Simulation summary

[HSE06] magnesia [Fm-3m, #225], Mn at the Mg position (Mn_Mg), charge +2, spin 3/2, about Oh symmetry, nucleus: Mg with 6 O at 2.06 to 2.13 Å, 3.0 Å from the atom with the most spin, mean of 12 alike (remark: the isotropic part lacks core polarization): isotropic ²⁵Mg hyperfine coupling a = -0.54 MHz, axial ²⁵Mg hyperfine coupling b (A∥ = a + 2b) = -0.20 MHz